Simulation summary

Al4InP2As3 (Imm2); optB86b-vdW (remark: doubtful: it includes the strain energy of another functional's geometry); heat of formation: -0.47 eV/atom
SnHg2Sr3Ge (C2/c); r2SCAN (remark: doubtful: it includes the strain energy of another functional's geometry); heat of formation: -0.59 eV/atom
In2Al3As4Sb (Imm2); r2SCAN; heat of formation: -0.45 eV/atom
Sn6Ni4Ca (I-42m); HSE06 (remark: doubtful: it includes the strain energy of another functional's geometry); heat of formation: -0.30 eV/atom
Li3Au4 (Immm); HSE06; heat of formation: -0.45 eV/atom
Fe2P2O7 (C2/m); PBEsol; heat of formation: -1.82 eV/atom
V5Si (Cmmm); PBEsol; heat of formation: -0.28 eV/atom
In3MgLa4 (R-3m); r2SCAN; heat of formation: -0.53 eV/atom
Ga2Ag2TeSe3 (P1); PBEsol; heat of formation: -0.25 eV/atom
Pd3Rh3ScY5 (Imm2); HSE06; heat of formation: -1.03 eV/atom
Sn2Ge2Si9C (Cm); PBEsol; heat of formation: 0.17 eV/atom
In3RhIr2Zr3 (P-62m); HSE06; heat of formation: -0.84 eV/atom